When a neutral Te-on-Ti antisite in TiSTe [P3m1] (27-atom cell) is calculated with PBE+D3(BJ), the DOS near EF (about ±0.4 eV) is 0.447 states/eV per atom.
We ran DFT-PBEsol on TaInSe2 [P-6m2] and found that its DOS near EF (about ±0.2 eV) is 0.380 states/eV per atom.